Computed values

We ran PET-OMat-S (machine-learned potential) on rhombohedral AlCu4Ag2 (R3m, No. 160) and found that its mean atomic volume is 14.2 Å3/atom.